{"compound": "aqueous cleavage of the Si-B bond of SiH2(OH)-BH3⁻ (a cluster model of boron-doped silicon) by OH⁻ with N(CH3)4⁺", "system": "1 M pre-complexed etchant, +3 explicit H2O, direct reaction, no adduct formed", "method": "PBE0-D3(BJ)/SMD//B3LYP-D4", "remark": "this method missed its lab check; the change with temperature is unreliable", "log10(k_Eyring/s⁻¹) per bond at 80 °C with 1 mol/L pre-associated etchant": -8.4}
{"compound": "the aqueous cleavage of the Si-N bond of Si(OH)3-NHSiH3 (a cluster model of silicon nitride) by water", "system": "2 further explicit waters, in pure water, associative path", "method": "LC-ωPBE-D3(BJ)/SMD//B3LYP-D4", "remark": "this method missed its lab check; the change with temperature is unreliable; ωB97M-V's Si-N barriers are far below those from measured etch rates", "log10 of the pseudo-first-order Eyring rate constant per bond in s⁻¹ at 80 °C in pure water": -1.8, "log10 of the pseudo-first-order Eyring rate constant per bond in s⁻¹ at 160 °C in pure water": -0.9}